Crystal, Space group, System, Functional, Remark, Result
CrBO₄, #82, -, PBEsol, -, bulk modulus B_0 29 GPa
FrYO₂ (francium yttrium oxide), #194, -, r2SCAN, -, m_h* (harmonic average over directions) 0.924 m_e
La2PdSi3, P6/mmm, "neutral Pd vacancy, 24-atom cell, from the pure elements", HSE06, doubtful: it includes the strain energy of another functional's geometry, formation enthalpy 2.75 eV
LaFe₂PN, #63, "(100) surface plane, thickness t = 7.5 Å", HSE06, -, calculated E_g 0.00 eV
CaMgGe (calcium magnesium germanide), #129, "(001) surface plane, thickness t = 14.6 Å", r2SCAN+rVV10, -, ionization energy 2.24 eV
Cd₂Zn₅Te₇ (cadmium zinc telluride), #160, "Tl dopant on a Cd site (site 1 of 2), substitution level 1/6", r2SCAN, doubtful, net spin magnetization integrated over the cell 0.333 μ_B; max. atomic spin moment m_s 0.059 μ_B
Sc₃Au₂Ga₄ intermetallic, #12, -, PET-MAD-S 1.6 (machine-learned potential), -, ΔH_f -0.76 eV atom⁻¹
Ta₃Au₂ intermetallic, #139, "(001) surface plane, thickness t = 22.8 Å", r2SCAN+SOC, -, calculated E_g 0.00 eV
Sc3Ir2NiSn3, P31m, "neutral Sn-on-Ir antisite, 27-atom cell", HSE06, -, mean density of states in a window of roughly ±0.4 eV centred on E_F 0.261 states/eV per atom
Ta₃MoC₄ (tantalum molybdenum carbide), #221, -, LDA, -, volume per atom 10.6 Å³/atom
ordered Na₀.₅Li₀.₅Ta₀.₅Nb₀.₅Te₂, #12, -, PET-MAD-S 1.6 (machine-learned potential), -, volume per atom 24.1 Å³/atom
CaZnP (calcium zinc phosphide), #12, -, PBEsol, doubtful, ε(0) 18.8
ordered Hf₀.₅Ti₀.₅O₂, #113, "N dopant on an O site (next to 2 Hf and 1 Ti), substitution level 1/16", r2SCAN, -, net spin magnetization integrated over the cell 0.999 μ_B; max. atomic spin moment m_s 0.539 μ_B
Mo3Al8, C2/m, "(100) surface, 4.5 Å film", PET-MAD-S 1.6 (machine-learned potential), -, γ_surf 2.19 J/m²
Ac₂FeN₃ (actinium iron nitride), #71, -, PBEsol, -, calculated E_gap (HOMO-LUMO) 0.088 eV
ZnSiO₃, #72, "Sb dopant on a Si site, substitution level 1/12", MACE-MPA-0 (machine-learned potential), -, energy of substitution 5.12 eV